Calculated properties

cubic VNi₇Si₁₆(111) surface (Fm3̄m, No. 225) by r2SCAN meta-GGA → surface formation energy 1.21 J/m2
rhombohedral Rb₄MgCl₆ (R3̄c, No. 167) by TDDFT on the F centre (PBE0, in an embedded cluster) → band-averaged optical absorption energy of the F centre calculated with TD-DFT 2.57 eV, photon energy hν of the lowest F-centre band component (TDDFT) 2.288 eV, TD-DFT splitting of the F-centre absorption band 0.59 eV
monoclinic ordered In₀.₅Ga₁.₅O₃ (Cm, No. 8) by r2SCAN, without spin-orbit coupling, over all directions → CBM effective mass 0.25 m₀
ramsdellite-type titanium dioxide by r2SCAN+rVV10 → magnetic moment per atom 0.00 μ_B/atom
tetragonal Ca₇SnMo₈O₃₂ (I4̄, No. 82) by r2SCANh → average volume per atom 13.0 Å^3/atom
monoclinic InGa₂P₃ (Cc, No. 9) by r2SCAN meta-GGA → mass per unit volume 4.38 g cm⁻³, energy relative to competing phases 15 meV atom⁻¹, cohesive energy 3.50 eV atom⁻¹
β-zirconium molybdate by r2SCAN meta-GGA → mass per unit volume 4.75 g cm⁻³, energy relative to competing phases -9 meV atom⁻¹, cohesive energy 6.14 eV atom⁻¹; vs measured: density 4.771 g/cm³ (monoclinic, powder, X-ray density, X-ray diffraction)
hexagonal SmMn₆Sn₆ (P6/mmm, No. 191) by r2SCAN meta-GGA → compression modulus 63 GPa
Ni16HfSi15O48 (P1) by r2SCAN+U → average volume per atom 10.5 Å^3/atom
monoclinic AgGaTeS (Cc, No. 9), As on the S site (AsS) by the study of a defect (r2SCAN+rVV10, against HSE06's band edges) → defect formation energy E_f (E_F at midgap, most favorable chemical potentials) 0.58 eV
ZrSnTe4 (Cmc21) by r2SCAN+rVV10 → compression modulus 26 GPa
hexagonal Sc₃NiAl₃Si₂ (P6̄2m, No. 189) by r2SCAN meta-GGA → average formation energy E_f for a vacancy set 1.59 eV
trigonal GaGeO₃ (P3̄1m, No. 162), start: r²SCAN by GW (G₀W₀@r2SCAN) → calculated band gap E_g 4.76 eV
layered perovskite Sr2RuO4 (I4/mmm), face: (0 0 1) by r2SCAN, with faces that a learned potential relaxed and DFT didn't → 5 nm particle formation energy from slabs optimized with a machine learning potential rather than DFT -2.224 eV atom⁻¹
tetragonal Ca₁₂Fe₈Zr₈GeSi₃O₄₈ (I4̄, No. 82) by r2SCAN+U → shear modulus 64 GPa, modulus of elasticity in tension 164 GPa
Zr5Sb3Se (P63/mcm) by DFT (PBEsol) → average volume per atom 20.9 Å^3/atom
Ta13W3 (Amm2) by r2SCAN meta-GGA → shear modulus 64 GPa, modulus of elasticity in tension 175 GPa
hexagonal YFe₂ (P6₃/mmc, No. 194) by r2SCAN meta-GGA → average volume per atom 16.9 Å^3/atom
orthorhombic AgInSeS (I2₁2₁2₁, No. 24) by r2SCAN+rVV10 → average volume per atom 25.8 Å^3/atom
monoclinic NaTaN₂(100) surface (P2/c, No. 13) by r2SCAN meta-GGA → surface formation energy 1.13 J/m2
CuAu-ordered GaAlAs2 (P-4m2) by r2SCAN meta-GGA → mass per unit volume 4.48 g cm⁻³, energy relative to competing phases 4 meV atom⁻¹, cohesive energy 3.58 eV atom⁻¹
cubic Ca₆ZrS₈ (Fm3̄m, No. 225) by r2SCAN, with faces that a learned potential relaxed and DFT didn't → 5 nm particle formation energy from slabs optimized with a machine learning potential rather than DFT -2.204 eV atom⁻¹
monoclinic tungsten dioxide by r2SCAN+U → calculated direct band gap 1.03 eV
Ni3ZnB2 (C2/m) by r2SCAN meta-GGA → compression modulus 216 GPa